DFT results

With DFT (PBEsol), we obtain for the (110) surface plane of orthorhombic TiGeSi (space group F222) (8.4 Å thick layer) a surface energy of 2.1 J/m². Calculations on the neutral Sb self-interstitial in triclinic MnSb2Se4 (space group P-1) (28-atom supercell) with r2SCAN+rVV10 (remark: not the ground state; doubtful: the cell, or its vacuum, may be too small for this result) yield a density of states within about 0.4 eV of the Fermi level of 0.108 states/eV per atom and a spin polarisation near the Fermi level of 80.56 %. With DFT (PBEsol), we obtain for substitutional Ti on the W site in monoclinic TaWMo2 (space group P2/m) (25% Ti doping) a density of states within about 0.4 eV of the Fermi level of 0.577 states/eV per atom. With DFT (PBE), we obtain for the (110) surface plane of monoclinic HfTa2Mo2C5 (space group C2/m) (5.9 Å thick layer) a mean distance to the nearest neighbour of 2.035 Å, a distance between the film's outermost nuclei of 5.116 Å and a shortest distance between two atoms of 1.884 Å.